Simulation summary

Q: What does r²SCAN give for LaRh2Pt3 intermetallic in No. 65?
A: The volume is 18.1 Å³/atom.

Q: What does LDA give for Sr5Au2O8 (strontium gold oxide) in No. 139 (remark: doubtful: it includes the strain energy of another functional's geometry)?
A: The E_f is -2.37 eV per atom.

Task: estimate the r²SCAN result for the (10-10) surface of Ti6ZnTe2 in P-62m (12.2 Å film).
Answer: mean nearest-neighbor separation 2.643 Å, separation of the film's two opposite outermost atomic planes 10.48 Å and closest atom–atom distance 2.483 Å

Q: What does HSE give for the (110) surface of CrIr2Zn in P4/mmm (9.6 Å film)?
A: The average DOS within approximately ±0.2 eV of the Fermi level is 0.431 states/eV per atom.

Task: estimate the GGA-PBEsol result for a neutral As vacancy (site 3 of 8) in In5Al3As8 in Cm (32-atom cell).
Answer: calculated electronic gap between occupied and empty levels 0.000 eV

Task: estimate the HSE result for La3IrPt in C2/m (remark: doubtful: it includes the strain energy of another functional's geometry).
Answer: E_f -0.90 eV per atom

Q: What does HSE give for the (010) surface of In2GaP2As in Cm (8.2 Å film)?
A: The mean nearest-neighbor separation is 2.431 Å, the separation of the film's two opposite outermost atomic planes is 6.849 Å and the closest atom–atom distance is 2.325 Å.

Task: estimate the GGA-PBEsol result for CoNi2Sb in P4/mmm.
Answer: B_0 204 GPa

Q: What does GGA-PBEsol give for neutral V_Na in Ba3 Bi2 Na3 P1 in No. 157 (27-site supercell)?
A: The calculated width of the largest electronic gap close to E_F is 0.591 eV and the calculated electronic gap between occupied and empty levels is 0.000 eV.

Q: What does PET-OMAD-S (machine-learned potential) give for Ag2 Bi1 P1 Sr2 in No. 156?
A: The E_f is -0.64 eV per atom.

Task: estimate the GGA-PBEsol result for the (110) surface of RhPt intermetallic in No. 141 (film thickness 6.8 Å).
Answer: surface formation energy 2.55 J/m^2

Task: estimate the LDA result for neutral V_Sc (next to 1 Au, 3 S and 2 Se) in Au1 S2 Sc4 Se1 in No. 10 (32-site supercell).
Answer: average DOS within approximately ±0.4 eV of the Fermi level 0.582 states/eV per atom

Q: What does PET-OMat-S (machine-learned potential) give for the (11-20) surface of Cd1 Se3 Te1 Zn3 in No. 156 (film thickness 6.2 Å)?
A: The surface formation energy is 0.17 J/m^2.

Task: estimate the evGW@r²SCAN result for Bi2 O7 Si2 in No. 12.
Answer: calculated bandgap 4.34 eV

Q: What does r²SCAN+rVV10 give for Na_Li (site 1 of 2) in hexagonal LiO in No. 194 (site fraction 1/36)?
A: The energy of substitution is 0.90 eV.

Q: What does rev-vdW-DF2 give for the (110) surface of B2 HfRu in Pm-3m (18.1 Å film)?
A: The vacuum work function is 4.57 eV.

Task: estimate the GGA-PBEsol result for N_S (next to 1 Cd and 3 Mg) in Cd3 Mg2 S3 Se2 in No. 8 (site fraction 1/9) (remark: doubtful: the moment doesn't fit the electron count, so bands are partly filled on this k-mesh).
Answer: total magnetic moment per cell 0.537 μ_B and largest on-site spin moment 0.085 μ_B

Q: What does SOGGA give for Se_S (site 4 of 5) in Ge4 S5 Sb4 Te5 in No. 1 (site fraction 1/10)?
A: The calculated electronic gap between occupied and empty levels is 0.000 eV.

Q: What does r²SCAN give for neutral V_N (site 1 of 3) in As1 In4 N3 in No. 156 (32-site supercell)?
A: The mean outward displacement of first-shell atoms from the defect site is -0.085 Å and the maximum atomic displacement in the host lattice is 0.181 Å.

Task: estimate the r²SCAN result for neutral V_Fe in LiFePb2O6 (lithium iron lead oxide) in No. 146 (40-site supercell) (remark: doubtful: the cells may be in different spin or electronic states, so their differences needn't come from the stated change).
Answer: mean outward displacement of first-shell atoms from the defect site 0.212 Å and maximum atomic displacement in the host lattice 0.286 Å

Q: What does GGA-PBEsol give for Se_F in a sheet of F2 O2 U1 (site fraction 1/14)?
A: The energy of substitution is 5.78 eV.

Q: What does GGA-PBEsol give for a thin film exposing the (110) face of WIr intermetallic (t_film ≈ 8 Å, surface ∥ parent {100}_cubic)?
A: The vacuum work function is 4.95 eV.

Q: What does GGA-PBEsol give for neutral Nb_Mo (next to 6 Se) in a sheet of Mo4 Nb1 S1 Se9 (30-atom host supercell, chemical potentials taken from the elemental phases)?
A: The ΔE_f is -0.38 eV.

Task: estimate the r²SCAN result for LaIrSb (lanthanum iridium antimonide) in No. 189.
Answer: B_0 110 GPa